Q: What does DFT-r2SCAN give for Al$_4$NPAs$_2$ (#38)?
A: The mean atomic volume is 18.6 Å³ per atom.

Task: estimate the TASK result for Y$_4$AlGaN$_6$ (#12).
Answer: effective mass of electrons 0.36 m_e

Q: What does DFT-r2SCAN give for BaSrF4 (P4/mmm) (1 + 1 superlattice)?
A: The ρ is 4.641 g/cm3, the average nearest-neighbor distance is 2.563 Å, the a-axis lattice constant is 4.223 Å, the c-axis length is 6.037 Å, the avg. distance from Sr to its 8 NNs is 2.546 Å and the avg. distance from Ba to its 8 NNs is 2.647 Å.

Task: estimate the DFT-HSE06 result for ZrAuGe$_2$ (#129).
Answer: compression modulus 127 GPa

Q: What does rVV10 give for CClF3 (Cmc21)?
A: The calculated lowest direct bandgap is 6.242 eV.

Task: estimate the DFT-r2SCAN result for carbon (#227) (biaxial ε$_∥$ = -1.5%, (110) plane).
Answer: calculated band gap 4.16 eV
As measured, unstrained C (diamond, Fd-3m) has a band gap of 5.5 eV (300 K).

Q: What does r²SCAN+rVV10 give for alpha-V2O5 (Pmmn) (+3% biaxial strain in the (100) plane)?
A: The strain energy E$_s$ is 8.178 meV per atom and the average in-plane stress (σ$_{xx}$ + σ$_{yy}$)/2 (tensile > 0) is 3.228 GPa.

Task: estimate the DFT-HSE06 result for AgLi2LaP2 (P-3m1) (on the lattice of NaLi2LaP2).
Answer: calculated band gap 0.91 eV

Task: estimate the DFT (LDA) result for MgIn$_2$SeS$_2$Te (#1).
Answer: effective mass of electrons 0.17 m_e

Task: estimate the rVV10 result for sulfur dioxide (#19) ([001], [010] shear strain component = +4.5%).
Answer: min. optical phonon freq. at Γ (imag. as negative) 57.89 cm⁻¹

Task: estimate the DFT-HSE06 result for argutite (germanium dioxide) (uniaxial strain ε = +0.8% along [110]).
Answer: calculated lowest direct bandgap 3.641 eV
Experiment gives unstrained GeO2 (rutile, P42/mnm) a band gap of 4.68 eV.

Q: What does DFT-r2SCAN give for famatinite Cu$_3$SbS$_4$ (uniaxial strain ε = -1% along [100])?
A: The density of electronic states g(E) within roughly 0.2 eV on either side of the Fermi level is 0.145 states/eV per atom, the strain energy E$_s$ is 0.303 meV per atom and the σ (uniaxial, tension positive) is -0.521 GPa.

Task: estimate the DFT-PBEsol result for MnFe$_2$Co$_3$ (#123) (biaxial ε$_∥$ = -1.2%, (110) plane).
Answer: min. optical phonon freq. at Γ (imag. as negative) 153.1 cm⁻¹

Task: estimate the DFT-PBEsol result for Cu$_2$SnTe$_3$ (#44) (remark: without LO-TO splitting).
Answer: top zone-centre optical mode 184 cm⁻¹

Q: What does DFT-HSE06 give for HgBeZn2S2Se2 (P2, #3) (strained +1.5% in shear between [001] and [010])?
A: The calculated lowest direct bandgap is 2.079 eV, the strain energy E$_s$ is 0.613 meV per atom and the σ$_{shear}$ is 0.616 GPa.

Q: What does r²SCAN+rVV10 give for ReMoB$_2$ (#38)?
A: The density of electronic states g(E) within roughly 0.2 eV on either side of the Fermi level is 0.421 states/eV per atom and the average electron speed at the Fermi level is 6.405 10⁵ m/s.